At the r2SCAN+rVV10 level, MoO2Cl2 adsorbed on a full inhibitor layer of butanethiol (bound by BuSH + OH* → C4H9S* + H2O; 5.2 per nm²), less one molecule per cell, on a-InGaZnO4 slab with 6.9 surface OH per nm² (surface cell area 1.16 nm²) (remark: one patch of a glass that a learned potential made; the slab has a lower form) shows a nearest-neighbour distance from the molecule's Mo to inhibitor S of 2.52 Å, a vertical distance of the precursor's Mo above the undisturbed layer's highest heavy atom of -2.2 Å and an adsorbate net charge from Bader analysis of -0.32 e.